DFT results

r²SCAN gives IrRu4Ni3 (P2/m) a density of states within about 0.4 eV of the Fermi level of 1.248 states/eV per atom.
BEEF-vdW predicts that As_{Ta} (site 2 of 2) in 6R-TaS2 (1-in-8 replacement) has a density of states within about 0.4 eV of the Fermi level of 0.367 states/eV per atom.
r²SCAN-L gives La_{Sr} in ordered Sr0.125Ca0.875 (Fm-3m) (1-in-4 replacement) a density of states within about 0.4 eV of the Fermi level of 1.231 states/eV per atom.
MN12-SX gives Sc2MoAl3 (R-3m) a density of states within about 0.4 eV of the Fermi level of 0.490 states/eV per atom.
HSE predicts that alpha-Ta2C (P-3m1) has a density of states within about 0.4 eV of the Fermi level of 0.179 states/eV per atom.
SCAN+rVV10 predicts that Ag_{Pt} (site 2 of 4) in Ti2Pt9Pd (P4/mmm) (1-in-18 replacement) has a density of states within about 0.4 eV of the Fermi level of 0.643 states/eV per atom.
GGA-PBEsol gives Au_{Pd} (10-fold site) in Ti3Co2Pd2As4 (Pm) (1-in-6 replacement) a density of states within about 0.4 eV of the Fermi level of 0.644 states/eV per atom.
GGA-PBEsol gives a neutral Al vacancy (next to 8 Al and 2 Rh) in CaRhAl11 (P-1) (26-atom cell) a density of states within about 0.4 eV of the Fermi level of 0.374 states/eV per atom.
rMS-RPBEl gives CoNi (Pmmn) a density of states within about 0.4 eV of the Fermi level of 0.844 states/eV per atom, a spin polarisation near the Fermi level of -65.62 % and a largest spin moment on one atom of 1.883 μB. In the lab, CoNi (Fm-3m) shows an ordered moment of 1.8 μB (for Co, neutron diffraction).
r²SCAN predicts that Ni_{Cu} in Ti2CoCu (Fm-3m) (1-in-8 replacement) has a density of states within about 0.4 eV of the Fermi level of 1.099 states/eV per atom.
r²SCAN+D3(BJ) gives Hf3Ta2S6Se4 (Cm) a density of states within about 0.4 eV of the Fermi level of 0.312 states/eV per atom.
GGA-PBEsol predicts that Pt_{Co} (site 1 of 2) in Fe5Co3B8 (Cm) (1-in-6 replacement) has a density of states within about 0.4 eV of the Fermi level of 0.717 states/eV per atom, a spin polarisation near the Fermi level of -54.62 %, a net spin moment of the cell of 9.614 μB and a largest spin moment on one atom of 1.281 μB.
r²SCAN gives neutral V_{Zn} (8-fold site) in Sr2Zn6Sn3 (P31m) (33-atom supercell) a density of states within about 0.4 eV of the Fermi level of 0.298 states/eV per atom.
GGA-PBEsol gives Y2SbO2 (Fmmm) (remark: doubtful: it relaxed to a cell whose proportions differ from the given one's by over 8%) a density of states within about 0.4 eV of the Fermi level of 0.149 states/eV per atom.
GGA-PBEsol gives As_{N} in MoN (P3m1) (1-in-18 replacement) a density of states within about 0.4 eV of the Fermi level of 0.522 states/eV per atom.
r²SCAN+SOC gives neutral Au_{Sb} in Ti4AuC2Sb (P-6m2) (32-atom supercell) a density of states within about 0.4 eV of the Fermi level of 0.571 states/eV per atom.
r²SCAN gives a neutral C interstitial in HfZr3Al2C2 (P3m1) (32-atom cell) a density of states within about 0.4 eV of the Fermi level of 0.390 states/eV per atom.
r²SCAN gives a neutral Ni-on-N antisite in La2NiN2 (I4/mmm) (25-atom cell) a density of states within about 0.4 eV of the Fermi level of 0.304 states/eV per atom.
optB88-vdW gives neutral V_{Ti} in TiTaCo3Cu (R3m) (24-atom supercell) a density of states within about 0.4 eV of the Fermi level of 1.326 states/eV per atom, a spin polarisation near the Fermi level of -10.44 %, a net spin moment of the cell of 2.754 μB and a largest spin moment on one atom of 0.601 μB.
HSE gives TiNb3CN3 (Pm-3m) a density of states within about 0.4 eV of the Fermi level of 0.379 states/eV per atom.
AM05 gives Cu_{Ni} (site 2 of 7) in CoNi7Ge4 (Pm) (1-in-14 replacement) a density of states within about 0.4 eV of the Fermi level of 0.496 states/eV per atom.
HSE12s gives La6GeSe5 (C2/m) a density of states within about 0.4 eV of the Fermi level of 0.391 states/eV per atom.
HSE gives Pt_{Co} (site 5 of 8) in Co8NiAg (P3m1) (12.5% Pt doping) (remark: doubtful: the run may have ended in a false, metastable or unconverged electronic or spin state) a density of states within about 0.4 eV of the Fermi level of 0.302 states/eV per atom, a spin polarisation near the Fermi level of -23.17 %, a net spin moment of the cell of 15.6 μB and a largest spin moment on one atom of 2.293 μB.
HSE06+D3(BJ) predicts that neutral V_{Zr} (13-fold site) in Zr3Te2 (I4/mmm) (25-atom supercell) has a density of states within about 0.4 eV of the Fermi level of 0.494 states/eV per atom.
HSE gives Zr3Ni8Al (Cm) a density of states within about 0.4 eV of the Fermi level of 0.496 states/eV per atom.
r²SCAN+SOC predicts that V3C2Si (P63/mmc) has a density of states within about 0.4 eV of the Fermi level of 0.665 states/eV per atom.
optB88-vdW predicts that BaMg2Zn2Ge2 (R-3m) has a density of states within about 0.4 eV of the Fermi level of 0.249 states/eV per atom.
MS-B86bl gives Sb_{Si} (site 1 of 6) in PdNi2Si3 (P4mm) (1-in-24 replacement) a density of states within about 0.4 eV of the Fermi level of 0.330 states/eV per atom.
HSE predicts that V3Mo3Sn2 (R32) has a density of states within about 0.4 eV of the Fermi level of 0.393 states/eV per atom.
GGA-PBEsol gives Rh2Pd13 (P-1) a density of states within about 0.4 eV of the Fermi level of 1.694 states/eV per atom, a spin polarisation near the Fermi level of -1.14 % and a largest spin moment on one atom of 0.128 μB.
HSEsol gives neutral V_{S} (site 3 of 6) in a sheet of TaSn3S6Se2 (36-atom supercell) a density of states within about 0.4 eV of the Fermi level of 0.134 states/eV per atom.
vdW-DF2 predicts that Ti3Nb3GeSi2 (P-62m) has a density of states within about 0.4 eV of the Fermi level of 0.830 states/eV per atom.